Simulation summary

MnIrO4 [I41md], transition: Néel; HSE06 fit to orders; mean-field Néel temperature by the fit to orders in HSE06 281 K; Curie-Weiss temperature by the fit to orders in HSE06 -302 K; magnon bandwidth by the fit to orders in HSE06 129 meV; magnon speed by the fit to orders in HSE06 18.4 km/s